Simulation summary

1. PtAl2 in Fm-3m, fluorite-type structure, under a constant hydrostatic pressure of 4 GPa, in shear on (001) along [110], other stresses relaxed, stress and strain counted from the hydrostatic state: r2SCAN meta-GGA (remark: past the first instability in r2SCAN) true shear stress (at 10.5% shear strain) 5.00 GPa, true shear stress (at 14% shear strain) 6.26 GPa, true shear stress (at 17.5% shear strain) 7.11 GPa, true shear stress (at 21% shear strain) 7.89 GPa, true shear stress (at 24.5% shear strain) 8.83 GPa, true shear stress (at 28% shear strain) 9.72 GPa
2. Ga2O3 in R-3c, corundum-type structure, in shear on (0001) along [2-1-10], other stresses relaxed: RPBE true shear stress (at 1.4% shear strain) 0.85 GPa, true shear stress (at 3.5% shear strain) 2.09 GPa, true shear stress (at 7% shear strain) 4.01 GPa, true shear stress (at 10.5% shear strain) 5.50 GPa, true shear stress (at 12.2% shear strain) 5.96 GPa, true shear stress (at 13.2% shear strain) 6.05 GPa
3. TaAl3 in I4/mmm, D022 structure, in shear on (110) along [1-11], other stresses relaxed: RPBE (remark: past the first instability in r2SCAN) true shear stress (at 21% shear strain) 12.6 GPa, true shear stress (at 24.5% shear strain) 12.1 GPa
4. SrF2 in Fm-3m, fluorite-type structure, in shear on (001) along [110], other stresses relaxed: DFT (PBEsol) true shear stress (at 21% shear strain) 5.46 GPa
5. CuPd in Pm-3m, in shear on (110) along [1-11], other stresses relaxed: RPBE (remark: so low a stress is rough, and there may be a later peak; past the first instability in r2SCAN) true shear stress (at 14% shear strain) 0.49 GPa
6. Ta in Im-3m, in shear on (123) along [-1-11], other stresses relaxed: DFT (PBEsol) true shear stress (at 1.4% shear strain) 0.88 GPa, true shear stress (at 3.5% shear strain) 2.15 GPa, true shear stress (at 7% shear strain) 4.12 GPa, true shear stress (at 10.5% shear strain) 5.48 GPa, true shear stress (at 14% shear strain) 6.26 GPa
7. ZrN in Fm-3m, under a constant hydrostatic tension of 2 GPa, in shear on (110) along [1-10], other stresses relaxed, stress and strain counted from the hydrostatic state: r2SCAN meta-GGA true shear stress (at 1.4% shear strain) 2.81 GPa, true shear stress (at 3.5% shear strain) 7.06 GPa, true shear stress (at 7% shear strain) 13.9 GPa, true shear stress (at 10.5% shear strain) 19.8 GPa
8. TiSi2 in P6222, C40 structure, in shear on (0001) along [-12-10], other stresses relaxed: DFT (PBEsol) (remark: past the first instability in r2SCAN) true shear stress (at 28% shear strain) 17.1 GPa, true shear stress (at 29.8% shear strain) 17.1 GPa, true shear stress (at 31.5% shear strain) 16.1 GPa
9. KTaO3 in Pm-3m, cubic perovskite structure, in shear on (001) along [110], other stresses relaxed: r2SCAN meta-GGA true shear stress (at 1.4% shear strain) 1.50 GPa, true shear stress (at 3.5% shear strain) 3.77 GPa
10. AlN in F-43m, in shear on (111) along [1-10], other stresses relaxed: RPBE true shear stress (at 1.4% shear strain) 1.17 GPa, true shear stress (at 3.5% shear strain) 2.88 GPa, true shear stress (at 7% shear strain) 5.52 GPa, true shear stress (at 10.5% shear strain) 7.75 GPa, true shear stress (at 14% shear strain) 9.51 GPa, true shear stress (at 17.5% shear strain) 10.8 GPa
11. CoSi2 in Fm-3m, fluorite-type structure, under a constant hydrostatic tension of 2 GPa, in shear on (001) along [110], other stresses relaxed, stress and strain counted from the hydrostatic state: RPBE (remark: past the first instability in r2SCAN) true shear stress (at 12.2% shear strain) 7.41 GPa, true shear stress (at 14% shear strain) 7.62 GPa, true shear stress (at 17.5% shear strain) 10.0 GPa, true shear stress (at 21% shear strain) 13.3 GPa, true shear stress (at 24.5% shear strain) 16.4 GPa, true shear stress (at 28% shear strain) 19.0 GPa
12. PtSi in Pnma, MnP-type structure, axes b < a < c, in shear on (010) along [001], other stresses relaxed: r2SCAN meta-GGA (remark: in r2SCAN the structure is unstable, or nearly so, even before it's strained) true shear stress (at 19.2% shear strain) 9.97 GPa, true shear stress (at 21% shear strain) 8.62 GPa
13. RuSi in Pm-3m, under a constant hydrostatic pressure of 4 GPa, in shear on (110) along [001], other stresses relaxed, stress and strain counted from the hydrostatic state: DFT (PBEsol) true shear stress (at 1.4% shear strain) 1.18 GPa, true shear stress (at 3.5% shear strain) 3.20 GPa, true shear stress (at 7% shear strain) 6.94 GPa, true shear stress (at 10.5% shear strain) 10.6 GPa
14. NiSi2 in Fm-3m, fluorite-type structure, in shear on (001) along [100], other stresses relaxed: DFT (PBEsol) true shear stress (at 1.4% shear strain) 1.12 GPa, true shear stress (at 3.5% shear strain) 2.65 GPa, true shear stress (at 7% shear strain) 4.78 GPa, true shear stress (at 10.5% shear strain) 6.64 GPa, true shear stress (at 14% shear strain) 8.36 GPa, true shear stress (at 17.5% shear strain) 9.30 GPa
15. BN in P63/mmc, layered hexagonal structure, in shear on (0001) along [2-1-10], other stresses relaxed: rev-vdW-DF2 true shear stress (at 1.4% shear strain) 0.08 GPa, true shear stress (at 3.5% shear strain) 0.18 GPa, true shear stress (at 7% shear strain) 0.32 GPa, true shear stress (at 8.8% shear strain) 0.35 GPa, true shear stress (at 10.5% shear strain) 0.36 GPa, true shear stress (at 12.2% shear strain) 0.36 GPa